Hf₂ZrTiO₈ (space group Pm), neutral Zr self-interstitial, periodic cell with 24 atoms by DFT-PBEsol → calculated max. energy gap near E_F 2.389 eV, calculated electronic gap between occupied and empty levels 0.184 eV